DFT results

At the MPB, on r²SCAN with the gap of HSE06 level, TaZn2N3 in Cmc21 shows a min. wavelength for anomalous dispersion (negative β2) in a waveguide of 595 nm.
At the MPB, on r²SCAN with the gap of HSE06 level, CdAg2GeO4 in Pmn21 shows a min. wavelength for anomalous dispersion (negative β2) in a waveguide of 1362 nm.
At the MPB, on r²SCAN+rVV10 with the gap of HSE06 level, Zr3Ba4S10 in I4/mmm (remark: the shortest wavelength that was tried) shows a min. wavelength for anomalous dispersion (negative β2) in a waveguide of 1161 nm.
According to MPB, on r²SCAN with the gap of HSE06, Sr2K2Si2O7 in P-31m has a min. wavelength for anomalous dispersion (negative β2) in a waveguide of 638 nm.
According to MPB, on r²SCAN with the gap of HSE06, TaYSr2O6 in I4/m has a min. wavelength for anomalous dispersion (negative β2) in a waveguide of 600 nm.
At the MPB, on r²SCAN+rVV10 with the gap of HSE06 level, KLaSiC4N8 in P21212 shows a min. wavelength for anomalous dispersion (negative β2) in a waveguide of 723 nm.
According to MPB, on r²SCAN with the gap of HSE06, La2SiO5 in P21/c has a min. wavelength for anomalous dispersion (negative β2) in a waveguide of 578 nm.
At the MPB, on PBEsol level, SrGeTeO6 in P312 (gap: own) shows a min. wavelength for anomalous dispersion (negative β2) in a waveguide of 743 nm.
At the MPB, on r²SCAN with the gap of G₀W₀@r²SCAN level, RuSi2 in Cmce (gap: G0W0) (remark: the shortest wavelength that was tried) shows a min. wavelength for anomalous dispersion (negative β2) in a waveguide of 1368 nm.
At the MPB, on r²SCAN with the gap of HSE06 level, SrSi4O9 in P321 shows a min. wavelength for anomalous dispersion (negative β2) in a waveguide of 560 nm.
According to MPB, on r²SCAN+rVV10 with the gap of HSE06, Cu2In2TeS3 in C2 has a min. wavelength for anomalous dispersion (negative β2) in a waveguide of 1440 nm.
According to MPB, on r²SCAN with the gap of HSE06, TiPb3O5 in P21 has a min. wavelength for anomalous dispersion (negative β2) in a waveguide of 705 nm.
According to MPB, on r²SCAN with the gap of HSE06, CdMg2O3 in P-3m1 has a min. wavelength for anomalous dispersion (negative β2) in a waveguide of 721 nm.
At the MPB, on r²SCAN with the gap of HSE06 level, Y3SbO7 in Cmcm shows a min. wavelength for anomalous dispersion (negative β2) in a waveguide of 566 nm.
At the MPB, on r²SCAN with the gap of HSE06 level, TaBiCaO5 in Pbca shows a min. wavelength for anomalous dispersion (negative β2) in a waveguide of 645 nm.
According to MPB, on r²SCAN with the gap of HSE06, pyroxene-type GaBiO3 has a min. wavelength for anomalous dispersion (negative β2) in a waveguide of 675 nm.